First-principles data

Task: estimate the rev-vdW-DF2 result for the reaction Mo(CO)₆* + O* → Mo(CO)₅* + CO₂* on the Mo(111) surface (remark: this method missed its lab check; a lower minimum lies just before the saddle).
Answer: activation energy Ea (reference: reactants adsorbed separately) 1.35 eV